## one potassium atom on a free-standing graphene sheet with a double-vacancy defect
HSE06+rVV10 on r2SCAN+rVV10 geometries results
remark: not checked against measurements
activation energy for penetration of the sheet from the site where it lands: 7.23 eV

## single Na atom on freestanding monolayer 1H-MoS2 with one Mo and three adjacent S atoms removed from the upper face
rev-vdW-DF2 on r2SCAN+rVV10 geometries results
remark: not checked against measurements
activation energy for passing through the sheet from above, starting from the landing site: 1.68 eV
crossing barrier from the lower face to the upper face, with the landed adatom as initial state: 1.69 eV

## W (single atom) / free-standing pristine 1L 1T-HfSe2
rev-vdW-DF2 on r2SCAN+rVV10 geometries results
remark: not checked against measurements
activation energy for penetration of the sheet from the site where it lands: 1.36 eV

## individual Co atom on free-standing graphene with a pore-6 defect (six atoms of one ring removed), its 6 edge atoms each decorated with a single H
HSE06+rVV10 on r2SCAN+rVV10 geometries results
remark: not checked against measurements; assumes that the spin changes freely
activation energy for penetration of the sheet from the site where it lands: 1.13 eV

## Ir adatom on a free-standing 1H-WS2 monolayer with a V_S2 column vacancy (top and bottom S of the same column missing)
HSE06+rVV10 on r2SCAN+rVV10 geometries results
remark: not checked against measurements; leaving the opening costs more
activation energy for penetration of the sheet from the site where it lands: 2.39 eV

## single Au atom on free-standing monolayer 1H-MoTe2 with a single Mo vacancy
rev-vdW-DF2 on r2SCAN+rVV10 geometries results
remark: not checked against measurements; a trap on the path costs more to leave; leaving the opening costs more
activation energy for penetration of the sheet from the site where it lands: 0.56 eV

## single Bi atom on freestanding graphene with an alternating N/O-substituted divacancy of 4 rim atoms
RPBE on r2SCAN+rVV10 geometries results
remark: not checked against measurements; the highest hop lies on one face, not in the crossing
activation energy for penetration of the sheet from the site where it lands: 1.39 eV

## Re adatom on a free-standing 1H-MoS2 monolayer with a V_S2 column vacancy (top and bottom S of the same column missing)
HSE06+rVV10 on r2SCAN+rVV10 geometries results
remark: not checked against measurements; leaving the opening costs more
activation energy for penetration of the sheet from the site where it lands: 2.21 eV

## free-standing monolayer h-BN with a four-atom hole (one N and its three neighbours) whose 6 rim atoms are O-substituted, plus one adsorbed Ga atom
RPBE on r2SCAN+rVV10 geometries results
remark: not checked against measurements
activation energy for penetration of the sheet from the site where it lands: 0.88 eV

## one Co atom on free-standing monolayer 1T-PtS2 with two S vacancies, one in each face and as close as they can be
r2SCAN+rVV10 results
remark: not checked against measurements; the saddle is unconfirmed; the empty opening is metastable; assumes that the spin changes freely; leaving the opening costs more
activation energy for penetration of the sheet from the site where it lands: 0.78 eV

## Ir (single atom) / free-standing pristine 1L 1T-SnS2
RPBE on r2SCAN+rVV10 geometries results
remark: not checked against measurements
activation energy for penetration of the sheet from the site where it lands: 1.86 eV

## one Y atom on free-standing monolayer h-BN with a divacancy
rev-vdW-DF2 on r2SCAN+rVV10 geometries results
remark: not checked against measurements; leaving the opening costs more
activation energy for penetration of the sheet from the site where it lands: 2.24 eV

## Au single atom + V_Se(top) + V_Se(bottom), nearest pair, in free-standing 1T-PtSe2 monolayer
HSE06+rVV10 on r2SCAN+rVV10 geometries results
remark: not checked against measurements; leaving the opening costs more
activation energy for penetration of the sheet from the site where it lands: 2.06 eV

## one hafnium atom on a free-standing graphene sheet with a double-vacancy defect
RPBE on r2SCAN+rVV10 geometries results
remark: not checked against measurements; leaving the opening costs more
activation energy for penetration of the sheet from the site where it lands: 1.98 eV

## one yttrium atom on an unsupported, defect-free monolayer of 1H-TaS2
RPBE on rev-vdW-DF2 geometries results
remark: not checked against measurements
activation energy for penetration of the sheet from the site where it lands: 3.95 eV

## single Au adatom on suspended graphene with one C vacancy, biaxially stretched by 2%
RPBE on r2SCAN+rVV10 geometries results
remark: not checked against measurements; leaving the opening costs more
activation energy for penetration of the sheet from the site where it lands: 2.27 eV